Q: What does r²SCAN give for titanium at an interstitial site in ceria (CeO2) (Fm-3m, no. 225) (remark: this charge state isn't settled)?
A: The dNN(Ti–O) at q = +5 is 1.87 Å.